When a free pair of neutral titanium and germanium atoms (energies in the center-of-mass system, collision at zero impact parameter, lowest state found) is calculated with scalar-relativistic CCSD(T) (remark: not checked against measurements; less sure, as one determinant describes the pair poorly), the distance of closest approach r0 at E = 30 eV is 1.278 angstrom.
When L12 Rh3V is calculated with r2SCAN+SOC (remark: not checked against measurements), the Sharvin conductance per unit area through the (001) plane is 0.835 ×10¹⁵ S/m², the Sharvin conductance per unit area through the (110) plane is 0.778 ×10¹⁵ S/m², the Sharvin conductance per unit area through the (111) plane is 0.795 ×10¹⁵ S/m² and the orientation-averaged ballistic conductance per unit area is 0.801 ×10¹⁵ S/m².
When Ti on W's site at the 1/2⟨111⟩ screw dislocation in W in Im-3m (Burgers vector 1/2⟨111⟩, line along ⟨111⟩, one defect per 8.2 Å of line) is calculated with DFT (PBEsol), the distance between Ti and its closest neighboring atom in the bulk is 2.73 angstrom and the net charge on the titanium atom from Löwdin population analysis, in the bulk is 0.30 e.
We ran hybrid DFT (HSE06) on Fe(Hf) in monoclinic HfO2 in P2_1/c (charge +2, spin 3, about C1 symmetry, nucleus: O with 1 Fe at 2.21 Å and 2 Hf at 2.22 to 2.26 Å, 2.21 Å from the atom with the most spin) (remark: a lower, rearranged state exists) and found that its isotropic ¹⁷O HFCC is -16.6 MHz, its ¹⁷O dipolar hyperfine coupling T (A∥ = a_iso + 2T) is -20.0 MHz, its ¹⁷O quadrupolar coupling constant CQ is -14.0 MHz, its electric field gradient asymmetry parameter is 0.16, its net spin within the atom's Voronoi cell is 0.956 electrons and its spin-up minus spin-down s occupation in the atom's PAW sphere is 0.019 electrons.
We ran HSE06 ΔSCF on an O atom (bonded to 2 Ge at 1.74 to 1.75 Å with an angle of 142°; 5.0 Å into the amorphous GeO2 from the interface) in a stack of GeO2 on Ge(001) (model 2) (remark: atoms' shifts narrowly missed their lab check; one small model of the interface) and found that its O 1s CLS vs. mean BE inside a-GeO2 is -0.11 eV.
When an isolated pair of neutral Cr and Tc atoms (lowest electronic state found, relative to the separate atoms) is calculated with scalar-relativistic ωB97M-V (remark: not checked against measurements), the E_int at R = 0.6 Å is 956.9 eV, the E_int at R = 0.7 Å is 525.4 eV, the E_int at R = 0.8 Å is 290.0 eV, the E_int at R = 0.9 Å is 164.5 eV, the E_int at R = 1 Å is 94.97 eV and the E_int at R = 1.1 Å is 54.74 eV.
We ran hybrid DFT (HSE06) on aluminum on the gallium site with added fluorine near the interface of a-Al2O3 on a-InGaZnO4 (d_int = 0.4 Å (in a-InGaZnO4, from interface #1)) (remark: one site in one model; shallow levels aren't counted; includes a wider rearrangement of the stack; a charge that is stable in HSE06 wasn't tried in r2SCAN) and found that its stable defect charge at EF − EV = 0, with EV that of a-InGaZnO4 is 2 e and its stable charge state at the CBM of amorphous InGaZnO4 is -1 e.
When the gas-phase dissociation MoO(NH2)2⁻ → MoO(NH2) + NH2⁻ is calculated with ωB97M-V//ωB97X-D3(BJ) (remark: not checked against measurements), the 0 K dissociation energy is 3.94 eV.
When the gas-phase reaction Zn(N(CH3)2)(C2H5) → Zn(C2H5) + N(CH3)2 is calculated with a collision-limit estimate on CCSD(T)//PBE0-D3(BJ) with Lindemann falloff (remark: not checked against measurements), the log10 of the upper-bound rate coefficient in s⁻¹ (300 °C, 100 Pa N2 buffer gas) is -8.9.
When an isolated pair of neutral S and Lu atoms (lowest electronic state found, relative to the separate atoms) is calculated with scalar-relativistic CCSD(T) (remark: not checked against measurements), the E_int at R = 0.45 Å is 2202.7 eV, the E_int at R = 0.5 Å is 1581.3 eV, the E_int at R = 0.6 Å is 857.7 eV, the E_int at R = 0.7 Å is 502.2 eV, the E_int at R = 0.8 Å is 310.6 eV and the E_int at R = 0.9 Å is 194.8 eV.
When the gas-phase reaction IrCp(C4H6) → IrCp + butadiene (C4H6: butadiene) is calculated with PBE0-D3(BJ), the minimum Ir-C distance to the leaving ligand in the reactant is 2.107 angstrom, the d_max(Ir-C) to the leaving ligand in the reactant is 2.118 angstrom, the Wiberg-Mayer bond order to the leaving group (total) is 2.02, the sum of Bader atomic charges over the leaving ligand in the reactant is -0.33 e and the electronic dissociation energy to unrelaxed fragments is 706 kJ/mol.
We ran r2SCAN on HSE06 geometries on B(Si)–P(Si) in β-Si3N4 (charge +1, spin 1/2, about C1 symmetry, nucleus: N with 3 Si at 1.74 to 1.75 Å, 2.77 Å from the atom with the most spin) and found that its ¹⁴N NQCC is -1.32 MHz and its net spin within the atom's Voronoi cell is 0.110 electrons.
We ran HSE06 (relaxed in HSE06) on Cl on O's site in amorphous In-Ga-Zn oxide (In:Ga:Zn = 2:3:1) (at an O site originally bonded to Ga at 1.85 Å, Ga at 2.02 Å, In at 2.09 Å) (remark: a learned potential made the glass; not checked against measurements; one site in one model) and found that its charge-state transition level (+1/-1) under the CBM is -1.17 eV.
We ran transition-state theory on HSE06-D3(BJ)//r2SCAN+rVV10 on the reaction Ge-H* + AsH3 → Ge-AsH2* + H2 on Si0.5Ge0.5(100)-(2×1), with one H on each dimer atom (1.22 nm² cell, gas at 10 Pa) (remark: r2SCAN+rVV10 missed its lab check on sticking probabilities; one random arrangement of the alloy; with estimated vibrations) and found that its activation energy of the reaction from the adsorbed state, from the local Arrhenius slope at 250 °C is 1.94 eV, its log10[k(250 °C)/s⁻¹] for the adsorbed precursor state reacting is -6.5, its log10 kr (reverse reaction, kr in s⁻¹) at 250 °C is -7.3 and its log10 of the fraction of impinging molecules that react at 250 °C is -18.5.
When W(Ti) in rutile (TiO2) (charge +1, spin 1/2, about D2h symmetry, nucleus: Ti with 6 O at 1.94 to 2.00 Å, 3.6 Å from the atom with the most spin, mean of 4 alike) is calculated with r2SCAN on HSE06 geometries, the net spin within the atom's Voronoi cell is 0.024 electrons.
When an O atom (bonded to 2 Ga and 1 Zn at 1.81 to 2.01 Å) in low-density non-crystalline InGaZnO4 (mass density 5.53 g/cm³) (non-defective cell, melt-quench realization 6) is calculated with r2SCAN with semicore states (remark: such values missed their lab check; a learned potential made the glass), the nuclear quadrupole coupling constant C_Q of ¹⁷O is 4.82 MHz.
When a gain peak (mostly the scissor of BH2 bonded to two Ge) in the infrared difference spectrum (after less before, reacting groups only, field normal to the surface, 20 cm-1 line width) of the step BH3(g) → BH2* + H* (at the two atoms of one dimer (bare Ge and bare Ge)) on bare Si(001)-2×1 (cell area 2.4 nm²) is calculated with r2SCAN+rVV10 (remark: the product may have lower forms), the ω_harm is 1078 cm⁻¹.
When wurtzite GaN with Gd on 8.33% of the cation sites ((0001) film at +2% biaxial strain, one quasi-random Ga44Gd4N48 cell, uniform polarization reversal through the layered hexagonal structure) is calculated with DFT (r2SCAN), the Ps along c (ΔP/2) is 118.9 μC/cm².
We ran ωB97M-V/SMD//B3LYP-D4 with no outer waters on the aqueous [Co(OH)4(H2O)2]⁻ ion (octahedral structure, 2S + 1 = 1) and found that its E(HOMO) is -9.471 eV, its lowest unoccupied molecular orbital (LUMO) energy (state may be diffuse) is 0.800 eV, its continuum solvation free energy ΔG_solv is -356.6 kJ/mol and its dipole moment (origin at the center of mass) is 4.70 D.
We ran r2SCAN+rVV10 on the band of the O-H stretch of OH bonded to Si (2 modes per cell) at the reacting site before the step O-H* + Si(nPr)Cl3 → O-Si(nPr)Cl2* + HCl on hydroxylated α-cristobalite SiO2(101) (single silanols, 4.9 OH/nm²) (cell area 1.6 nm²) (remark: such values missed their lab check in r2SCAN+rVV10) and found that its intensity-weighted mean harmonic frequency is 3773 cm⁻¹, its Morse-estimated fundamental ν01 is 3582 cm⁻¹ and its harmonic wavenumber ν̃ of the deuterated analogue (D instead of H) is 2747 cm⁻¹.
We ran ωB97M-V/SMD//B3LYP-D4 on the wet-etch step in which aqueous H2O2 breaks the Al-O bond of the Al2O3 cluster model AlF2(H2O)-OAl(OH)2(H2O) while keeping its own O-O bond (3 additional explicit waters, etchant concentration 1 mol/L, via initial coordination of the entering group to the metal) (remark: this method missed its lab check; includes the metal's uptake of water; the metal may hold too few waters; forms with a further bridge, which can be much lower, were left out) and found that its product complex (PC) electronic energy relative to infinitely separated reactants is -56.9 kJ/mol.
We ran rev-vdW-DF2 on the reaction Co(tmeda)Cl2* + SiI3* → Co(tmeda)Cl* + SiClI3* on Co/Si-terminated CoSi(100) (tmeda: tetramethylethylenediamine) (remark: this method puts whole depositions too far uphill; an adsorbate has partly split) and found that its reaction energy at infinite separation of the adsorbed species is 0.41 eV.
When Ru(Ba) in tetragonal TiBaO3 in P4mm (Δμi = 0 for all elements, relative to the elemental phases) is calculated with hybrid DFT (HSE06) (remark: the perfect host is probably unstable at 0 K; a hybrid suits this metal reservoir poorly; not checked against measurements), the charge-state 0 formation energy (EF at the VB maximum) is 7.21 eV, the charge-state -1 formation energy (EF at the VB maximum) is 10.03 eV and the charge-state -2 formation energy (EF at the VB maximum) is 13.39 eV.
We ran harmonic transition-state theory on r2SCAN+rVV10//rev-vdW-DF2 on the step in which adsorbed CCHCH(O)CHCHC and adsorbed O react to give adsorbed CCHCHC(O)CHC and adsorbed OH on Ru(10-15) (remark: the same calculation in rev-vdW-DF2 missed its lab check on barriers; a much lower path may exist) and found that its log10 of the forward rate coefficient in s⁻¹ per surface site at 200 °C, for unit coverages of the reactants is -9.7, its log10 of the forward rate coefficient in s⁻¹ per surface site at 300 °C, for unit coverages of the reactants is -5.6, its log10 of the forward rate coefficient in s⁻¹ per surface site at 400 °C, for unit coverages of the reactants is -2.7 and its log10 of the reverse rate constant in s⁻¹ at 300 °C, per site at unit coverages is -9.7.
We ran BEEF-vdW on rev-vdW-DF2 geometries on an ordered monolayer of the phosphonic acid C6H7O3P (R-PO(OH)2 → RPO3* + H2, R = phenyl) on bare Co(0001) (3.17 molecules per nm², 1 per cell) (remark: not checked against measurements) and found that its reaction energy per molecule relative to the uncoated surface and gas-phase molecules (negative = favorable) is -1.04 eV and its bare-substrate work function is 5.14 eV.
We ran B2GP-PLYP-D3(BJ)//ωB97X-D3(BJ) on the gas-phase dissociative ionization e⁻ + AlH2(OMe) → AlH(OMe)⁺ + H + 2 e⁻ (remark: not checked against measurements) and found that its Eth (thermochemical, 0 K) is 10.28 eV.
When the I_Ni defect 2.1 Å beneath the Al/Ni-terminated (110) surface of NiAl is calculated with RPBE on rescaled rev-vdW-DF2 geometries (remark: the same calculation in rev-vdW-DF2 missed its lab check on pure metals; metastable, as a structure with a displaced host atom lies over 1 eV lower), the substitutional defect formation energy E_f (I source: gaseous HI − ½ H2, Ni sink: ferromagnetic solid Ni) is 5.36 eV and the segregation energy relative to the equivalent site 4.2 Å below the surface (negative if this site is favored) is -1.03 eV.
When an ordered monolayer of the aminosilane C15H35NSi (O-H* + R-SiMe2(NMe2) → O-SiMe2R* + HNMe2, R = undecyl) on hydroxylated α-Al2O3(0001), with 15.3 bridging OH per nm² is calculated with r2SCAN+rVV10 on rev-vdW-DF2 geometries (remark: this kind of calculation missed its lab check), the grafting density giving the lowest per-molecule energy (of 2.04, 2.56 and 3.41) is 2.56 molecules/nm².
When N(CH3)2 ligand loss from Ta(N(CH3)2)(NH3)* to give Ta(NH3)* and N(CH3)2* on the N-terminated ε-TaN(10-11) surface is calculated with optB88-vdW//rev-vdW-DF2 (remark: this method puts whole depositions too far uphill), the reaction energy at infinite separation of the adsorbed species is 0.09 eV.
When the reaction Ti(N(CH3)2)3Cp(g) + 1/2 [AlCl3]2(g) + 7/2 H2(g) → TiAl(s) + CpH(g) + 3 HN(CH3)2(g) + 3 HCl(g) is calculated with RPBE//rev-vdW-DF2 (remark: this method missed its lab check, putting depositions too far uphill), the reaction energy (electronic) is 3.80 eV, the Gibbs free energy of reaction at 200 °C and 1 bar partial pressure of each gas is 2.33 eV, the Gibbs free energy of reaction at 300 °C and 1 bar partial pressure of each gas is 1.97 eV and the Gibbs free energy of reaction at 400 °C and 1 bar partial pressure of each gas is 1.62 eV.
We ran r2SCAN on r2SCAN+rVV10 geometries on the reaction Si-CH3 + HCl → Si-Cl + CH4 of one molecule with one Si-CH3 bond in amorphous SiCN:H dielectric whose H atomic fraction is 39% (represented by Si36N22C28H54) (for one 1.87 Å Si–C bond selected for low transition-state energy, attacked Si coordinated by 1 N and 3 C, leaving C by 3 H and 1 Si, at 111°, 111° and 112° to the breaking bond) (remark: not checked against measurements; the glass is a bond-switching model) and found that its ΔE(free molecule + empty glass → pre-reaction complex) is -0.02 eV.
When the gas-phase dissociative electron attachment e⁻ + SiMe(NMe2)3 → SiMe(NMe2)2⁻ + NMe2 is calculated with ωB97M-V//ωB97X-D3(BJ) (remark: not checked against measurements), the Eth (thermochemical, 0 K) is 3.25 eV.